At the r2SCAN level, Fe2Al (space group C2/m) shows an avg. Bader charge (Fe) of -0.54 e and an avg. Bader charge (Al) of 1.08 e.